First-principles data

r2SCAN+rVV10//rev-vdW-DF2 predicts that the reaction N2* → 2 N* on Si-terminated CoSi2(111) precovered with 16.1 Si per nm² (1.12 nm² cell) (remark: not checked against measurements; the surface itself rearranges; the products may have a lower form, or attract) has a reaction energy relative to isolated adsorbed species, without coadsorbate interactions of 0.46 eV.
optB88-vdW//rev-vdW-DF2 gives the reaction Ti(N(CH3)2)Cp(NH)* → Ti(N(CH3)2)(Cp)* + NH* on N/Ti-terminated TiN(100) (remark: this method puts whole depositions too far uphill) a reaction energy relative to isolated adsorbed species, without coadsorbate interactions of 1.93 eV.